First-principles data

r²SCAN+rVV10 run on WTeSe (space group C2/m, monoclinic), temperature: 300 K finished: median phonon MFP for thermal transport = 57 nm, median v_g (heat carriers) = 2.2 km/s, thermal-conductivity-weighted median phonon lifetime = 20 ps
r²SCAN run on CaMg2S3 (space group P-3m1, trigonal) finished: averaged LO-phonon energy E_LO = 47 meV
r²SCAN run on theta-aluminum oxide finished: specific heat c at T = 300 K = 0.784 J/(g K)
r²SCAN+rVV10 run on Ba2PCl (space group R-3m, rhombohedral), temperature: 300 K finished: lattice thermal conductivity along the a axis within a single 100 nm grain = 2.6 W m⁻¹ K⁻¹, lattice thermal conductivity κ_L of an individual 100 nm crystallite along the b axis = 2.6 W m⁻¹ K⁻¹, intragranular κ_lat along the c axis (grain size 100 nm) = 1.2 W m⁻¹ K⁻¹
r²SCAN+rVV10 and HSE06 run on Mg4MnTe5 (space group I-4, tetragonal) finished: max. longitudinal piezo coefficient e = 0.15 C/m2, largest longitudinal piezoelectric charge coefficient = 4.2 pC/N, largest shear piezoelectric strain coefficient = 7.2 pC/N, absolute value of the hydrostatic piezoelectric modulus d_h = 0.0 pC/N, highest longitudinal piezoelectric coefficient g = 62.9 mV m/N, largest electromechanical coupling k_t² = 0.5 %
r²SCAN + SOC run on LiB13C2 (space group Imma, orthorhombic), electron carriers finished: thermoelectric power (TEP) at 600 K with doping of 1e+18 per cubic centimetre = -667 μV/K, thermoelectric power (TEP) at 600 K with doping of 1e+19 per cubic centimetre = -469 μV/K, thermoelectric power (TEP) at 600 K with doping of 1e+20 per cubic centimetre = -276 μV/K, thermoelectric power (TEP) at 600 K with doping of 1e+21 per cubic centimetre = -116 μV/K
r²SCAN+rVV10 run on Ba3Al2P4 (space group C2/c, monoclinic), temperature: 600 K finished: lattice thermal conductivity = 1.1 W m⁻¹ K⁻¹, isotopically pure lattice thermal conductivity = 1.1 W m⁻¹ K⁻¹, lattice thermal conductivity at a grain size of 100 nm = 0.83 W m⁻¹ K⁻¹, lattice thermal diffusivity (D_lat) = 0.73 mm²/s, volumetric heat capacity at constant volume = 1.46 MJ/(m³ K), specific-heat-weighted anharmonic phonon linewidth in percent of frequency = 4.2
r²SCAN + SOC run on usovite (Ba2CaMgAl2F14), holes (remark: The holes are so heavy that they may hop rather than move in bands, which the calculation assumes) finished: thermoelectric power (TEP) at 300 K with doping of 1e+18 per cubic centimetre = 764 μV/K, thermoelectric power (TEP) at 300 K with doping of 1e+19 per cubic centimetre = 566 μV/K, thermoelectric power (TEP) at 300 K with doping of 1e+20 per cubic centimetre = 368 μV/K, thermoelectric power (TEP) at 300 K with doping of 1e+21 per cubic centimetre = 176 μV/K
r²SCAN run on ZnAl2Se4 (space group I-4) finished: n_o = 2.373, refractive index for light polarized along the c axis = 2.377
HSE06 + SOC run on hafnium titanate (space group P2/c, monoclinic), holes finished: thermoelectric power (TEP) at 600 K with doping of 1e+18 per cubic centimetre = 790 μV/K, thermoelectric power (TEP) at 600 K with doping of 1e+19 per cubic centimetre = 592 μV/K, thermoelectric power (TEP) at 600 K with doping of 1e+20 per cubic centimetre = 396 μV/K, thermoelectric power (TEP) at 600 K with doping of 1e+21 per cubic centimetre = 218 μV/K
HSE06 + SOC run on Be2SnSiP4 (space group I-4, tetragonal), holes finished: thermoelectric power (TEP) at 300 K with doping of 1e+18 per cubic centimetre = 446 μV/K, thermoelectric power (TEP) at 300 K with doping of 1e+19 per cubic centimetre = 261 μV/K, thermoelectric power (TEP) at 300 K with doping of 1e+20 per cubic centimetre = 114 μV/K, thermoelectric power (TEP) at 300 K with doping of 1e+21 per cubic centimetre = 43 μV/K
r²SCAN run on Ba2BiSbO6 (space group C2/m, monoclinic) finished: valence-band Fröhlich constant = 2.81, binding energy of the hole polaron = 164 meV, polaron mass for holes = 1.9 m₀, averaged LO-phonon energy E_LO = 56 meV